formula, space group, theory, remark, result, experiment
SrCaFe2O4, #139, GGA-PBE, -, magnetic moment 0.79 μB/atom, -
BiSbSTe2, #6, GGA-PBEsol, -, formation energy -0.18 eV/atom, -
MnTe, #194, HSEsol, not the ground state, calculated band gap 0.00 eV, "MnTe (NiAs type, P63/mmc): band gap = 1.27 eV"
Sr2AlNbO6, #123, GGA-PBEsol, -, formation energy -3.05 eV/atom, -